DFT results

Within ωB97X-D3(BJ), the transition state of the gas-phase ligand exchange WH2F4 + AlH3 → WH3F3 + AlH2F (singlet path) is found to have an interatomic distance R(Al-F) of the incipient bond of 1.78 angstrom and a Mayer bond order of the incipient Al···F bond of 0.68. the product complex of the gas-phase protolysis AlHF2 + H2 → AlH2F + HF (singlet) was studied in ωB97X-D3(BJ), where its d(Al–F) for the bond broken by the reaction equals 2.07 angstrom, its Al-F Mayer bond order (bond broken by the reaction) equals 0.34, its H···H separation for the bond broken by the reaction equals 3.19 angstrom, its Mayer bond index of the scissile H–H bond equals 0.00, its r(Al–H) for the bond made in the reaction equals 1.58 angstrom and its Mayer bond order (MBO) of the Al–H bond created during the reaction equals 0.96.